Calculated properties

At the DFT-PBE level, a neutral In-on-Ga antisite (next to 3 As and 1 P) in In2GaPAs2 (space group P1) (24-atom cell, from the pure elements) shows a defect formation energy of 0.24 eV.